With r²SCAN+SOC, we obtain for NbZr4C5 [I4/m] a calculated band gap of 0.0 eV.
With DFT-HSE06, we obtain for Zn5MgSe6 [R3] a calculated band gap of 2.6 eV.
With mTASK, we obtain for Rb2PbBr4 [C2/m] a calculated band gap of 4.6 eV.
Calculations on NbWMo [C2/m] with OFR2 yield a calculated band gap of 0.0 eV.
With DFT-r2SCAN, we obtain for CuTlO2 [P6_3/mmc] (+3% biaxial strain in the (0001) plane) a calculated band gap of 0.0 eV.
With DFT-PBEsol, we obtain for ordered AlP0.875As0.125 [Fmm2] a calculated band gap of 1.3 eV.
Calculations on MnNiSe2O8 [P-3m1] with DFT-HSE06 (remark: not the ground state; doubtful: two programs disagree under PBEsol) yield a calculated band gap of 4.1 eV.
With r²SCAN+rVV10, we obtain for CBr3F3Ge [C2/m] (at 2 GPa) a calculated band gap of 3.7 eV.